{"formula": "TeSe", "sg": "I4/mmm", "xc": "r2SCAN+rVV10", "ε2 at 3 eV excluding the intraband (Drude) term": 3.0, "ε2 at 5 eV excluding the intraband (Drude) term": 0.82}
{"formula": "Hf-Ir-Cu compound HfIrCu4", "sg": "F-43m", "xc": "r2SCAN", "ε2 at 3 eV excluding the intraband (Drude) term": 19, "ε2 at 5 eV excluding the intraband (Drude) term": 8.4}
{"formula": "Y-Au-Al compound YAu3Al2", "sg": "Cmmm", "xc": "r2SCAN", "ε2 at 0.5 eV excluding the intraband (Drude) term": 59, "ε2 at 0.75 eV excluding the intraband (Drude) term": 38, "ε2 at 1 eV excluding the intraband (Drude) term": 19, "ε2 at 1.25 eV excluding the intraband (Drude) term": 13, "ε2 at 1.5 eV excluding the intraband (Drude) term": 13, "ε2 at 2 eV excluding the intraband (Drude) term": 14}
{"formula": "Nb-W-Ga compound Nb6WGa", "sg": "Pm-3", "xc": "r2SCAN", "ε2 at 0.5 eV excluding the intraband (Drude) term": 150, "ε2 at 0.75 eV excluding the intraband (Drude) term": 98, "ε2 at 1 eV excluding the intraband (Drude) term": 73, "ε2 at 1.25 eV excluding the intraband (Drude) term": 54, "ε2 at 1.5 eV excluding the intraband (Drude) term": 44, "ε2 at 2 eV excluding the intraband (Drude) term": 28}
{"formula": "sillenite-type GaBi12O20", "xc": "r2SCAN", "ε2 at 3 eV excluding the intraband (Drude) term": 0.14, "ε2 at 5 eV excluding the intraband (Drude) term": 7.5}
{"formula": "La-Pt-Ga compound LaPt2Ga2", "sg": "I4/mmm", "xc": "r2SCAN", "ε2 at 0.5 eV excluding the intraband (Drude) term": 57, "ε2 at 0.75 eV excluding the intraband (Drude) term": 34, "ε2 at 1 eV excluding the intraband (Drude) term": 25, "ε2 at 1.25 eV excluding the intraband (Drude) term": 22, "ε2 at 1.5 eV excluding the intraband (Drude) term": 19, "ε2 at 2 eV excluding the intraband (Drude) term": 12}
{"formula": "CsPd2Cl8", "sg": "P2/m", "xc": "r2SCAN+rVV10", "ε2 at 3 eV excluding the intraband (Drude) term": 1.5, "ε2 at 5 eV excluding the intraband (Drude) term": 2.2}
{"formula": "LaAu3Si", "sg": "I4mm", "xc": "r2SCAN", "ε2 at 3 eV excluding the intraband (Drude) term": 7.4, "ε2 at 5 eV excluding the intraband (Drude) term": 7.9}
{"formula": "SnAsTe3", "sg": "R3m", "xc": "r2SCAN+rVV10", "ε2 at 0.5 eV excluding the intraband (Drude) term": 0.55, "ε2 at 0.75 eV excluding the intraband (Drude) term": 39, "ε2 at 1 eV excluding the intraband (Drude) term": 38, "ε2 at 1.25 eV excluding the intraband (Drude) term": 25, "ε2 at 1.5 eV excluding the intraband (Drude) term": 30, "ε2 at 2 eV excluding the intraband (Drude) term": 37}
{"formula": "Y2Ir9B6", "sg": "P6/mmm", "xc": "r2SCAN", "ε2 at 0.5 eV excluding the intraband (Drude) term": 19, "ε2 at 0.75 eV excluding the intraband (Drude) term": 13, "ε2 at 1 eV excluding the intraband (Drude) term": 17, "ε2 at 1.25 eV excluding the intraband (Drude) term": 24, "ε2 at 1.5 eV excluding the intraband (Drude) term": 16, "ε2 at 2 eV excluding the intraband (Drude) term": 12}
{"formula": "Cr-Ni-Ir compound CrNi2Ir", "sg": "P4/mmm", "xc": "r2SCAN", "ε2 at 3 eV excluding the intraband (Drude) term": 21, "ε2 at 5 eV excluding the intraband (Drude) term": 5.9}
{"formula": "Ba-Ag-In compound Ba3Ag3In", "sg": "Cmcm", "xc": "r2SCAN", "ε2 at 3 eV excluding the intraband (Drude) term": 4.4, "ε2 at 5 eV excluding the intraband (Drude) term": 4.0}